Simulation summary

Within r²SCAN, a neutral S-site vacancy (V<sub>S</sub>) in rhombohedral Mo<sub>3</sub>S<sub>4</sub> (R-3, #148) (Wyckoff position 6c at (0, 0, 0.22), S-rich limit) is found to have a formation energy E<sub>f</sub> of 2.74 eV.
Within r2SCAN+rVV10 with HSE06 band edges, Tm replacing W (Tm<sub>W</sub>) in 2H-WTe<sub>2</sub> (remark: further charges may be stable) is found to have a spectral width of the emission at T = 300 K (e⁻ capture, initial q = 0) of 0.17 eV.